Simulation summary

Y<sub>3</sub>Se<sub>2</sub>S<sub>2</sub> (001) (space group C2/m), 13.6 Å film by r²SCAN => electronic DOS in a window of about ±0.2 eV centered on the Fermi energy 0.261 states/eV per atom
RuIr (space group Pmma), (001) surface, 14.1 Å film by HSE06 => electronic DOS in a window of about ±0.2 eV centered on the Fermi energy 0.780 states/eV per atom
Au<sub>2</sub>Ag<sub>7</sub> (10-10) (space group P-62m), 20.6 Å film by HSE12s => electronic DOS in a window of about ±0.2 eV centered on the Fermi energy 0.243 states/eV per atom
ordered W<sub>0.5</sub>Mo<sub>0.5</sub>, thin (111)-oriented layer, about 7 Å thick, with Ta for the outermost W by r²SCAN => electronic DOS in a window of about ±0.2 eV centered on the Fermi energy 0.627 states/eV per atom
Sr<sub>4</sub>ZnIn (110) (space group P4/mmm), 11.2 Å film by r2SCAN+SOC => electronic DOS in a window of about ±0.2 eV centered on the Fermi energy 0.769 states/eV per atom
Si<sub>3</sub>CGe<sub>2</sub> (11-20) (space group P3m1), 5.5 Å film by r²SCAN => electronic DOS in a window of about ±0.2 eV centered on the Fermi energy 0.349 states/eV per atom
CaPd<sub>2</sub>Sn (space group P6<sub>3</sub>/mmc) by PBEsol => electronic DOS in a window of about ±0.2 eV centered on the Fermi energy 0.570 states/eV per atom, G<sub>VRH</sub> 34.72 GPa, isotropic Young's modulus in the Voigt–Reuss–Hill (VRH) scheme 90.07 GPa, elastic modulus C<sub>11</sub> 157.0 GPa, elastic modulus C<sub>12</sub> 80.52 GPa, elastic modulus C<sub>13</sub> 41.29 GPa
NiCuAl (010) (space group Cmcm), 11.7 Å film by PBEsol (remark: doubtful) => electronic DOS in a window of about ±0.2 eV centered on the Fermi energy 0.485 states/eV per atom
HfZn2Ga2 (space group Cmcm) by r²SCAN => electronic DOS in a window of about ±0.2 eV centered on the Fermi energy 0.298 states/eV per atom
PtSnV<sub>2</sub>Se<sub>8</sub> (space group C2/m), 2D form, 2 layers by LDA (remark: doubtful: the cells may differ in a second way, such as a distortion that only some of them made, so their differences needn't come from the stated change) => electronic DOS in a window of about ±0.2 eV centered on the Fermi energy 0.449 states/eV per atom, degree of spin polarisation around E<sub>F</sub> 77.85 %, highest spin magnetic moment among all atomic sites 1.181 μ_B
Pd<sub>7</sub>AlGe<sub>2</sub> (space group I4/mmm) by PBEsol => electronic DOS in a window of about ±0.2 eV centered on the Fermi energy 0.293 states/eV per atom, G<sub>VRH</sub> 58.29 GPa, isotropic Young's modulus in the Voigt–Reuss–Hill (VRH) scheme 157.3 GPa, elastic modulus C<sub>11</sub> 236.6 GPa, elastic modulus C<sub>12</sub> 150.7 GPa, elastic modulus C<sub>13</sub> 139.8 GPa
NiCu4Al5 (space group P4/mmm) by r²SCAN => electronic DOS in a window of about ±0.2 eV centered on the Fermi energy 0.210 states/eV per atom
Hf<sub>5</sub>RuRh<sub>4</sub>, thin (110)-oriented layer, about 9 Å thick by HISS => electronic DOS in a window of about ±0.2 eV centered on the Fermi energy 0.338 states/eV per atom
Fe<sub>6</sub>PtPdNi<sub>2</sub> (110) (space group P4mm), 3.7 Å film by PBEsol => electronic DOS in a window of about ±0.2 eV centered on the Fermi energy 0.996 states/eV per atom, degree of spin polarisation around E<sub>F</sub> -57.53 %, highest spin magnetic moment among all atomic sites 2.997 μ_B
Y<sub>2</sub>IrSi<sub>2</sub>, thin (100)-oriented layer, about 13 Å thick (on the ordered crystal's own axes), with La for the outermost Y by PBEsol => electronic DOS in a window of about ±0.2 eV centered on the Fermi energy 0.617 states/eV per atom
Zr<sub>3</sub>VTe<sub>8</sub> (space group R-3m), 2D form, 2 layers by r²SCAN => electronic DOS in a window of about ±0.2 eV centered on the Fermi energy 0.433 states/eV per atom